First-principles data

| formula | space group | case | theory | remark | result | experiment |
|---|---|---|---|---|---|---|
| NiTe | - | sheet, two layers, turned 180°, Te over a deeper Te | rVV10 | - | average DOS within approximately ±0.2 eV of the Fermi level 0.869 states/eV per atom; bilayer binding energy 0.696 J m⁻² | - |
| BaSrFeRuO6 | F-43m | 1 + 1 superlattice | LDA | not the ground state | average DOS within approximately ±0.4 eV of the Fermi level 0.597 states/eV per atom; near-E_F spin polarization 38.24 %; maximum site-projected spin moment 3.611 μB | - |
| rock-salt ZnO | Fm-3m | - | PBEsol | - | arithmetic mean of the Voigt and Reuss shear moduli 69.94 GPa; Young's modulus (Voigt–Reuss–Hill average) 186.8 GPa; elastic modulus C11 259.1 GPa; elastic modulus C12 153.7 GPa; elastic modulus C44 84.52 GPa; Poisson's ratio ν_H in the Hill approximation 0.335 | ZnO (P63mc): Poisson's ratio 0.358 (single crystal); ZnO (hexagonal, P63mc): Young's modulus 122 GPa (polycrystal, 293 K); ZnO (zincite, P63mc): shear modulus 44.2 GPa (polycrystal, 298 K, 99% dense, ultrasonic interferometry) |
| Ca2Pt2Zn | Immm | - | PET-OMAD-S (machine-learned potential) | - | arithmetic mean of the Voigt and Reuss shear moduli 36.69 GPa; Young's modulus (Voigt–Reuss–Hill average) 96.36 GPa; Poisson's ratio ν_H in the Hill approximation 0.313; polycrystalline longitudinal elastic wave velocity v_l 3.933 km s⁻¹; transverse wave speed c_T in a polycrystalline solid 2.051 km s⁻¹; θ_D from elastic constants 250.0 K | - |
| MoPt2 | I4/mmm | - | PBEsol | - | compression modulus 286 GPa | - |
| AgAuZnGeTe4 | P2 | 2 + 2 superlattice | WC | doubtful: it includes the strain energy of another functional's geometry | ΔH_f 0.00 eV atom⁻¹ | - |
| PtPdFe3 | I4mm | - | r²SCAN | - | average DOS within approximately ±0.4 eV of the Fermi level 0.634 states/eV per atom; near-E_F spin polarization -57.64 %; maximum site-projected spin moment 3.051 μB | - |
| LaCoCuSi2 | P4/nmm | - | PET-OMat-S (machine-learned potential) | - | ΔH_f -0.62 eV atom⁻¹ | - |